Within r²SCAN, tetragonal Al$_{2}$LaBaO$_{6}$ [P4/mmm, No. 123] is found to have a density of electronic states g(E) within roughly 0.2 eV on either side of the Fermi level of 0.734 states/eV per atom.
Within r²SCAN, trigonal CrMo$_{2}$HfN$_{4}$ [P3m1, No. 156] is found to have a density of electronic states g(E) within roughly 0.2 eV on either side of the Fermi level of 0.337 states/eV per atom, a DOS spin polarization near E$_{F}$ of 6.91 % and a largest atomic spin magnetic moment of 2.638 Bohr magnetons.
Sc2InS [R3m] was studied in GGA-PBEsol, where its density of electronic states g(E) within roughly 0.2 eV on either side of the Fermi level equals 0.543 states/eV per atom and its average Fermi velocity equals 3.606 10⁵ m/s.
Within HISS, tetragonal Cu$_{4}$Sc$_{3}$ [I4/mmm, No. 139] (+1.6% biaxial strain in the (001) plane) is found to have a density of electronic states g(E) within roughly 0.2 eV on either side of the Fermi level of 0.344 states/eV per atom, a DOS spin polarization near E$_{F}$ of 13.89 % and a largest atomic spin magnetic moment of 0.290 Bohr magnetons.
fcc Rh (+2% biaxial strain in the (110) plane) was studied in LDA, where its density of electronic states g(E) within roughly 0.2 eV on either side of the Fermi level equals 1.404 states/eV per atom and its average Fermi velocity equals 5.739 10⁵ m/s.
Within LDA, cubic CdRh$_{7}$ [Fm-3m, No. 225] is found to have a density of electronic states g(E) within roughly 0.2 eV on either side of the Fermi level of 1.261 states/eV per atom.
Within GGA-PBEsol, rhombohedral AlCuO$_{2}$ [R3m, No. 160] is found to have a density of electronic states g(E) within roughly 0.2 eV on either side of the Fermi level of 0.364 states/eV per atom and an average Fermi velocity of 1.170 10⁵ m/s.
Within r²SCAN-L, tetragonal Mo$_{4}$W$_{5}$Ta [P4/mmm, No. 123] (-1.5% biaxial strain in the (001) plane) (remark: doubtful) is found to have a density of electronic states g(E) within roughly 0.2 eV on either side of the Fermi level of 0.521 states/eV per atom.